Simulation summary

crystal  functional  remark  log10(k_1/s⁻¹), forward step, T = 200 °C  log10(k_1/s⁻¹), forward step, T = 300 °C  log10(k_1/s⁻¹), forward step, T = 400 °C  log₁₀(k_−1/s⁻¹), reverse step, per site with θ = 1 for each reacting adsorbate, T = 300 °C
the reaction B2* → 2 B* on Ru(10-15)  harmonic transition-state theory on r2SCAN+rVV10//rev-vdW-DF2  the same calculation in rev-vdW-DF2 missed its lab check on barriers  6.8  7.9  8.7  -0.2
BF₂* → BF* + F* on Mo(321)  harmonic transition-state theory on optB88-vdW//rev-vdW-DF2  the same calculation in rev-vdW-DF2 missed its lab check on barriers  11.2  11.4  11.6  1.4